Computed values

formula; space group; case; functional; remark; result
amorphous InGaZnO4 of low density (5.24 g/cm³); -; "Ga atom (neighbours O at 1.81, 1.82, 1.84 and 1.86 Å; nearest metal In at 3.10 Å), defect-free, quenched sample 8"; LAK ΔSCF on r2SCAN geometries; "not checked against measurements; a learned potential made the glass"; Ga 2p binding energy relative to the average for gallium in the defect-free film -0.14 eV
amorphous Ga2O3; -; "Ga atom (neighbours O at 1.85, 1.89, 1.95 and 2.02 Å; H at 1.64 Å; nearest metal Ga at 3.17 Å; 1.64 Å from the defect) at interstitial H (charge -1; as H on metal; nearest metals Ga at 1.6 Å, Ga at 1.7 Å, Ga at 2.5 Å, Ga at 2.6 Å and Ga at 3.2 Å)"; LAK ΔSCF on r2SCAN geometries; "not checked against measurements; a learned potential made the glass; usually not the lowest form at this charge; without the cell's charged background, about 0.2 eV higher per unit of positive charge"; Ga 2p binding energy relative to the average for gallium in the defect-free film -0.32 eV
wurtzite GaN; P63mc; As on N's site next to F on N's site, charge 0, atom: Ga with 2 N at 1.98 to 1.99 Å, 1 As at 2.33 Å, 1 Ga at 2.48 Å and 1 F at 2.57 Å, 2.3 Å from the defect; HSE06 ΔSCF on r2SCAN geometries; such values missed their lab check, which had only other elements; Ga 2p core-level shift relative to the perfect crystal -0.67 eV